Simulation summary

Crystal & Space group & Case & Theory & Remark & Result & experimental value \\
\hline
monoclinic SnMgPb$_{2}$Se$_{4}$ & P2/m, no. 10 & - & PBEsol & - & volume 25.9 Å³ per atom & - \\
alpha-Ta2C & P-3m1 & +0.8% biaxial strain in the (11-20) plane & LDA & - & computed band gap 0.00 eV & unstrained Ta2C (P-3m1): band gap = 0 eV (a metal, no gap) \\
orthorhombic Cu$_{2}$Na$_{2}$SSe & Amm2, no. 38 & - & MACE-MPA-0+D3(BJ) (machine-learned potential) & - & volume 21.4 Å³ per atom & - \\
orthorhombic InHg$_{2}$KSe$_{4}$ & I222, no. 23 & - & r2SCAN & without LO-TO splitting & top optical phonon 240 cm⁻¹ & - \\
monoclinic SrO$_{2}$ & C2/c, no. 15 & - & HSE06 & - & shortest distance from Sr to another atom 2.542 Å & - \\
rhombohedral BiAlScLiO$_{6}$ & R3, no. 146 & uniaxial strain ∥ [1-100]: +3% & SOGGA & - & mean electronic relative permittivity 5.245; long-wavelength refractive index (mean over directions) 2.290 & - \\
trigonal Ag2SrBaP2 & P-3m1 & -1.2% (0001) biaxial strain & PBEsol & without LO-TO splitting & top optical phonon 256 cm⁻¹ & - \\
monoclinic TaZrMg$_{2}$N$_{4}$ & P2/m, no. 10 & - & SevenNet-0 (machine-learned potential) & - & bulk modulus 199 GPa & - \\
orthorhombic Cu$_{3}$Au$_{3}$Ti$_{2}$ZrHf$_{3}$ & Cmm2, no. 35 & uniaxial strain ∥ [001]: -1.2% & HSE06 & - & computed band gap 0.00 eV & - \\
rhombohedral In$_{4}$Au$_{3}$ & R-3m, no. 166 & - & HSE06 & doubtful: it includes the strain energy of another functional's geometry & energy of formation -0.17 eV per atom & - \\
tetragonal TiZrSr$_{2}$N$_{4}$ & P4mm, no. 99 & - & vdW-DF-cx & - & volume 15.5 Å³ per atom & - \\
rhombohedral Zn$_{3}$CdMgSe$_{5}$ & R3m, no. 160 & - & LDA & - & mean electron mass 0.09 electron masses & - \\